rev-vdW-DF2 predicts that TiSnVS6 (space group P-31c) has a total magnetic moment per atom of 0.03 μ_B/atom.
vdW-DF2 predicts that MgMnO3 (space group Cmcm, no. 63) (remark: not the ground state) has a total magnetic moment per atom of 0.60 μ_B/atom.
LDA predicts that Co4GaMg3 (space group P4/mmm, no. 123) (on the lattice of Mg3Rh4Ga) has a total magnetic moment per atom of 0.20 μ_B/atom.
PBEsol predicts that D023 MnPd3 (space group I4/mmm, no. 139) (-4.5% biaxial strain in the (001) plane) has a total magnetic moment per atom of 1.13 μ_B/atom.
LDA gives CoCuNi2Pd4 (space group P4mm, no. 99) a total magnetic moment per atom of 0.56 μ_B/atom.
HSE06 gives GeIr2Mn (space group Fm-3m, no. 225) a total magnetic moment per atom of 1.25 μ_B/atom.
LDA predicts that Bi2MnO6 (space group P-31m, no. 162) (remark: not the ground state) has a total magnetic moment per atom of 0.29 μ_B/atom.
LDA predicts that TiAg3 (space group I4/mmm) has a total magnetic moment per atom of 0.00 μ_B/atom.
PBEsol gives Co3Mo (space group P-6m2, no. 187) a total magnetic moment per atom of 0.95 μ_B/atom.
AM05 gives Cu2Mn2NiO6 (space group R3, no. 146) a total magnetic moment per atom of 0.18 μ_B/atom.
r²SCAN predicts that Ag8Al3CoTi4 (space group P4/mmm, no. 123) (at 8 GPa) has a total magnetic moment per atom of 0.40 μ_B/atom.
r²SCAN predicts that Co6FeW (space group P4/mmm, no. 123) (remark: not the ground state) has a total magnetic moment per atom of 0.63 μ_B/atom.